Simulation summary

## Zn$_{2}$AgMgBa$_{2}$ [#72]
DFT (r2SCAN) results
ρλ figure of merit along the worst transport axis: 43.0 ×10⁻¹⁶ Ω m²
spin polarisation of the current: -6 %

## Hg-1223 [#123]
r²SCAN+U results
principal component of the electric field gradient at the barium site: 4.72 ×10²¹ V/m²
electric field gradient asymmetry η at the barium nucleus: 0.00
Ba quadrupolar coupling magnitude: 26.9 MHz
max. NQR freq. (Ba): 13.5 MHz
principal component of the electric field gradient at the calcium site: -1.06 ×10²¹ V/m²
electric field gradient asymmetry η at the calcium nucleus: 0.00

## PdCeKSe$_{3}$ [#11]
r²SCAN+rVV10 results
Ce 5d contribution to N(E$_{F}$) in states per eV per Ce atom: 0.052
Ce 4f contribution to N(E$_{F}$) in states per eV per Ce atom: 0.38
Pd 4d contribution to N(E$_{F}$) in states per eV per Pd atom: 0.52
Se 4p contribution to N(E$_{F}$) in states per eV per Se atom: 0.19

## RhAcTeO$_{6}$ [#149]
DFT (r2SCAN) results
avg. Bader charge (Rh): 1.41 e
avg. Bader charge (Ac): 2.44 e
avg. Bader charge (Te): 3.35 e
avg. Bader charge (O): -1.20 e